Simulation summary

Formula & System & Functional & Remark & Energy of the segregated solute minus that of the solute on a substitutional site in bulk WSi₂ [eV] \\
\hline
C substituting for Si at the coincidence interface of tetragonal WSi2(110) with Si-terminated 3C-SiC(111) & substituting on the most open Si site, one solute atom per 0.71 nm², matched at 4:9 surface cells, rotated by 0.2°, SiC strained by -1.7% and -2.5% & r2SCAN & not checked against measurements; an idealized interface, with no sites tried inside the SiC; a lower, rearranged form isn't counted & -1.70 \\
carbon substituting for silicon at the (211) twin boundary in C11b WSi₂ & substituting for Si 0.2 Å from the boundary plane, one solute atom per 0.85 nm² & r2SCAN & not checked against measurements; the solute relaxes over 1 Å off that site & -0.58 \\